hydroxylated α-cristobalite SiO2(101) (single silanols, 4.9 OH/nm²), band of the Si-O stretch of OH bonded to Si (the 3rd highest in wavenumber of 3 such; one mode per cell) at the reacting site after the step O-H* + Si(nPr)(OMe)3 → O-Si(OMe)3* + C3H8, lateral cell size 1.6 nm²
functional: r2SCAN+rVV10
remark: not checked against measurements; the product may have lower forms
integrated IR absorption intensity per cell, polarised along the surface normal: 21 km/mol